| Formula | Symmetry | Theory | Remark | Formation energy from the elements [eV atom⁻¹] | experiment |
|---|---|---|---|---|---|
| PdAu<sub>4</sub>La | F-43m, no. 216 | r2SCAN | - | -0.5 | - |
| ZnHg<sub>2</sub>PbTe<sub>4</sub> | P3m1, no. 156 | PET-OMat-S+D3(BJ) (machine-learned potential) | - | -0.1 | - |
| ZnAuAl<sub>2</sub>Ba | I4mm, no. 107 | r2SCAN | - | -0.5 | - |
| GaCuMg | I4mm, no. 107 | SCAN | doubtful: it includes the strain energy of another functional's geometry | -0.1 | - |
| MgZr3Ti2 | P4/mmm | WC | - | 0.0 | - |
| CaZnRuSi2 | I-4m2 | WC | doubtful: it includes the strain energy of another functional's geometry | -0.5 | - |
| ZnAg<sub>2</sub>GeS<sub>4</sub> | Pc, no. 7 | PET-OMAD-S+D3(BJ) (machine-learned potential) | - | -0.4 | ZnAg2GeS4 (phase not stated): formation enthalpy -448.9 kJ/mol (298.15 K, from equilibrium with GeS, Ge and ZnS, extrapolated from about 500 K, EMF of galvanic cells) |
| TiPtCu4 | F-43m | r²SCAN-L | - | -0.3 | - |
| full-Heusler AuBa<sub>2</sub>Sb | - | rVV10 | doubtful: it includes the strain energy of another functional's geometry | -1.0 | - |
| SrAu2SiS3Se | P1 | r2SCAN | - | -0.9 | - |
| Fe3Ni5 | P2/m | PET-OMat-S (machine-learned potential) | - | 0.0 | - |
| AuCa<sub>2</sub>N | R-3m, no. 166 | LDA | doubtful: it includes the strain energy of another functional's geometry | -0.9 | - |